Calculations on ordered Cs0.5K0.5CdAs (space group #99) with r²SCAN yield a density of 4.961 g/cm³, a mean distance to the nearest neighbour of 3.046 Å, a lattice constant a of 4.619 Å, a lattice constant c of 8.577 Å and a mean distance from the Cs site to its 9 nearest neighbours of 3.754 Å.
Calculations on Ta8SiGe3 (space group P422) with r²SCAN yield a density of 14.16 g/cm³, a mean distance to the nearest neighbour of 2.615 Å, a lattice constant a of 6.193 Å, a lattice constant c of 5.179 Å and a mean distance from the Ta site to its 5 nearest neighbours of 2.694 Å.
With r²SCAN, we obtain for cubic perovskite yttrium monoaluminate a density of 5.453 g/cm³, a mean distance to the nearest neighbour of 1.993 Å, a lattice constant a of 3.682 Å and a mean distance from the Y site to its 12 nearest neighbours of 2.603 Å. As measured, YAlO3 (orthorhombic, Pnma) has a density of 5.35 g/cm³ (single crystal, undoped).
Calculations on NbTa2Mo6 (space group #162) with r²SCAN yield a density of 11.66 g/cm³, a mean distance to the nearest neighbour of 2.755 Å, a lattice constant a of 7.811 Å, a lattice constant c of 2.778 Å and a mean distance from the Nb site to its 14 nearest neighbours of 2.949 Å.